| crystal | space group | system | observed | theory | result |
|---|---|---|---|---|---|
| wurtzite cadmium telluride | P6$_3$mc | - | density = 5.9 g/cm³ (wurtzite, 300 K); CdTe (F-43m): cohesive energy = 2.2 eV per atom | r2SCAN+rVV10 | theoretical density 5.75 g/cm³; energy above the lowest-energy combination of other phases -285 meV per atom; cohesive energy (E$_{coh}$) 2.43 eV/atom |
| MnPt$_2$Se$_6$ | P$\bar{3}$1m | - | - | r2SCAN meta-GGA | average volume per atom 23 Å³ per atom |
| Bi$_4$As$_2$Se$_3$ | P$\bar{3}$m1 | - | - | optB86b-vdW | magnetic moment 0.0 Bohr magnetons per atom |
| MnGa$_2$ | P$\bar{1}$ | (111) surface plane | - | r2SCAN meta-GGA | surface energy γ 1.1 J/m² |